DFT results

We ran SevenNet-0 (machine-learned potential) on tetragonal Fe2PtNi intermetallic (No. 139) and found that its average volume per atom is 12.5 Å³ per atom.

We ran DFT (PBE) on a free-standing 2D crystal of aluminum nitride (AlN) and found that its electron affinity is 1.94 eV.

When rhombohedral Au (No. 166) is calculated with r2SCAN meta-GGA, the density of electronic states g(E) within roughly 0.2 eV on either side of the Fermi level is 0.279 states/eV per atom and the average band velocity magnitude at EF is 13.63 10⁵ m/s.

When trigonal ordered Na0.5Li2.5Bi (No. 156) is calculated with DFT (PBEsol) (remark: doubtful), the electron effective mass is 0.30 m₀.

When Sn2SiGeO8 (Cmmm) (at 8 GPa) is calculated with DFT (PBEsol), the lattice parameter a is 6.286 Å, the lattice constant b is 6.400 Å, the length of lattice vector c is 5.968 Å, the calculated density is 6.448 g cm⁻³, the mean nearest-neighbor separation is 1.843 Å and the min. Si–1NN distance is 1.761 Å.

When trigonal aluminum scandium nitride (AlSc2N3) (No. 164) is calculated with DFT (PBEsol), the electron effective mass is 0.29 m₀.

We ran DFT (PBE) on Dy2CoGeSi3 (Cmcm) and found that its average volume per atom is 18.9 Å³ per atom.

We ran r2SCAN meta-GGA on orthorhombic ordered Mg0.25Hg0.5Zn0.25O (No. 47) and found that its calculated band-gap energy is 0.00 eV.

We ran DFT (PBE) on monoclinic niobium tungsten vanadium oxide (NbWV2O8) (No. 10) and found that its magnetization M is 0.34 μB per atom.

When NbSnS4 (P-3m1) is calculated with optB88-vdW, the average volume per atom is 21.6 Å³ per atom.

When rhombohedral Si2CGe (No. 160) (+1% (0001) biaxial strain) is calculated with r2SCAN meta-GGA, the calculated band-gap energy is 0.00 eV.

We ran DFT (PBEsol) on tetragonal chromium manganese boride (Cr2MnB2) (No. 127) (remark: not the ground state) and found that its ΔHf is -0.49 eV per atom.

When K4ZnBiAs (R3m) is calculated with HSE06@PBE, the calculated band-gap energy is 0.97 eV.

We ran PBE+D3(BJ) on rhombohedral ScSbSe2Te (No. 160) and found that its compression modulus is 41 GPa.

We ran PBEsol+D3 on trigonal Al2CS (No. 156) (-0.8% (11-20) biaxial strain) and found that its directional harmonic mean hole mass ⟨1/mh*⟩⁻¹ is 0.527 m₀, its energy difference ΔE with respect to the unstrained lattice is 1.375 meV per atom and its average in-plane stress (tensile positive) is -1.833 GPa.

When tetragonal MnCoPd intermetallic (No. 107) is calculated with MACE-MPA-0 (machine-learned potential) (remark: doubtful: it relaxed to a cell whose proportions differ from the given one's by over 8%), the ΔHf is 0.02 eV per atom.

When trigonal manganese bromide (MnBr2) (No. 164) is calculated with DFT (PBE) (remark: not the ground state), the magnetization M is 1.67 μB per atom.

When Sr2MgB2O6 (C2/m) is calculated with WC, the electron effective mass is 0.47 m₀.

When a free-standing 2D crystal of molybdenum telluride (MoTe2) (under an in-plane biaxial strain of +1.2%) is calculated with WC+SOC, the calculated direct band gap is 0.871 eV.

We ran r2SCAN meta-GGA on cubic perovskite KMgF3 (remark: doubtful) and found that its directional harmonic mean hole mass ⟨1/mh*⟩⁻¹ is 2.531 m₀.

When ZrPt3Si3Ge (Pm) (-2% biaxial strain in the (001) plane) is calculated with vdW-DF-cx, the density of electronic states g(E) within roughly 0.2 eV on either side of the Fermi level is 0.465 states/eV per atom.

When InGaSe2 (R3m) is calculated with r2SCAN+D3(BJ), the lattice parameter a is 3.880 Å, the length of lattice vector c is 24.71 Å, the calculated density is 5.295 g cm⁻³, the mean nearest-neighbor separation is 2.555 Å, the min. In–1NN distance is 2.612 Å and the longest In–neighbour distance in the first coordination sphere is 2.613 Å.

We ran r2SCAN meta-GGA on ZrSn3S8 (Pm) (remark: doubtful: it includes the strain energy of another functional's geometry) and found that its ΔHf is -0.79 eV per atom.

When cubic lanthanum copper titanium oxide (La2CuTiO6) (No. 225) is calculated with RPBE (remark: doubtful: it includes the strain energy of another functional's geometry), the ΔHf is -2.56 eV per atom.